1. double perovskite MoNiBa<sub>2</sub>O<sub>6</sub>: Boltzmann equation in the hybrid HSE06 mean width of the phonons, as a share of their frequency, in HSE06 at 300 K 1.6 %
2. Rb2Cu2SnTe4 (C2/c), temperature: 300: Boltzmann equation in the hybrid HSE06 mean width of the phonons, as a share of their frequency, in HSE06 at 300 K 22.9 %
3. Ag<sub>6</sub>TeO<sub>8</sub> (R-3, #148): Boltzmann equation in the hybrid HSE06 mean width of the phonons, as a share of their frequency, in HSE06 at 300 K 10.3 %
4. KAsO3 (P212121): Boltzmann equation in the hybrid HSE06 mean width of the phonons, as a share of their frequency, in HSE06 at 300 K 39.3 %
5. alpha-VAg<sub>3</sub>O<sub>4</sub>: Boltzmann equation in the hybrid HSE06 mean width of the phonons, as a share of their frequency, in HSE06 at 300 K 9.8 %
6. V<sub>2</sub>ZrK<sub>2</sub>O<sub>8</sub> (P-3, #147): Boltzmann equation in the hybrid HSE06 mean width of the phonons, as a share of their frequency, in HSE06 at 300 K 21.7 %
7. MnBa<sub>2</sub>TeO<sub>6</sub> (Fm-3m, #225): Boltzmann equation in the hybrid HSE06 mean width of the phonons, as a share of their frequency, in HSE06 at 300 K 1.7 %
8. Sc<sub>4</sub>Ge<sub>3</sub> (I-43d, #220): Boltzmann equation in the hybrid HSE06 mean width of the phonons, as a share of their frequency, in HSE06 at 300 K 0.8 %
9. MoNiSr<sub>2</sub>O<sub>6</sub> (I4/m, #87): Boltzmann equation in the hybrid HSE06 mean width of the phonons, as a share of their frequency, in HSE06 at 300 K 3.9 %
10. Er<sub>4</sub>Si<sub>3</sub> (I-43d, #220): Boltzmann equation in the hybrid HSE06 mean width of the phonons, as a share of their frequency, in HSE06 at 300 K 1.1 %
11. MnCuTeO<sub>6</sub> (Pc, #7), temperature: 300: Boltzmann equation in the hybrid HSE06 mean width of the phonons, as a share of their frequency, in HSE06 at 300 K 1.1 %, share of the lattice thermal conductivity that is tunnelling between modes at 300 K by the Boltzmann equation in HSE06 2.88 %
12. VMn<sub>2</sub>O<sub>5</sub> (C2/m, #12), temperature: 300: Boltzmann equation in the hybrid HSE06 mean width of the phonons, as a share of their frequency, in HSE06 at 300 K 4.9 %, share of the lattice thermal conductivity that is tunnelling between modes at 300 K by the Boltzmann equation in HSE06 19.32 %
13. LiTlNiF6 (P42nm): Boltzmann equation in the hybrid HSE06 mean width of the phonons, as a share of their frequency, in HSE06 at 300 K 8.5 %
14. PbTeO3 (P41): Boltzmann equation in the hybrid HSE06 mean width of the phonons, as a share of their frequency, in HSE06 at 300 K 9.9 %
15. V<sub>4</sub>FeLi<sub>3</sub>O<sub>12</sub> (P1, #1), temperature: 300: Boltzmann equation in the hybrid HSE06 mean width of the phonons, as a share of their frequency, in HSE06 at 300 K 5.9 %, share of the lattice thermal conductivity that is tunnelling between modes in HSE06 at 300 K 35.57 %